polar Pca2₁ ZrO₂ with cation-site fractions of 6.25% In and 6.25% Ta, σ = 0, Zr₂₈In₂Ta₂O₆₄ SQS (one configuration), homogeneous P reversal through P4_2/nmc
functional: r²SCAN
remark: not checked against measurements
switching barrier: 40.8 meV per formula unit
energy of the reversed state relative to the start, with the dopants left in place: -1.3 meV per formula unit
spontaneous polarization (half the charge switched along c): 51.1 μC/cm²

the aqueous equilibrium [Sb(C2H3O2)(OH)2(H2O)] ⇌ [Sb(C2H3O2)(OH)3]⁻ + H⁺, ligand, in any protonation state: acetate
functional: r2SCAN-D4/SMD//B3LYP-D4 with no outer waters and a literature proton hydration energy
remark: the same calculation in ωB97M-V/SMD missed its lab check; the method's mean absolute error on like measurements is 4.0 log units
pKa at 25 °C: 6.7

aluminum and tantalum co-doped tetragonal-phase Hf₀.₅Zr₀.₅O₂ (P42/nmc), at 3.12% and 3.12% of cation sites, respectively, stress-free, Hf₁₅Zr₁₅AlTaO₆₄ SQS supercell, one configuration
functional: r2SCAN+rVV10
remark: the cell is held, and may deform if free
effective polar phonon frequency: 183 cm-1

clean TiN(100) surface, ordered monolayer of the thiol C10H5F17S (R-SH → RS* + ½ H2, R = 1H,1H,2H,2H-perfluorodecyl), 3.2 × 10¹⁴ molecules/cm², 2 per cell
functional: r2SCAN+rVV10 on rev-vdW-DF2 geometries
remark: not checked against measurements
reaction energy per molecule (from the uncoated surface and the gas, negative if favourable): -2.22 eV
work function of the uncoated surface: 2.79 eV